DFT-HSE06 run on monoclinic As2Se3, As 3d5/2 level finished: binding energy from the valence band top = 41.08 eV
r²SCAN+rVV10 run on PbSe [P6_3mc] finished: polar well depth upper bound = 1.0 meV/atom, non-polar reference's energy above the crystal = 1.0 meV/atom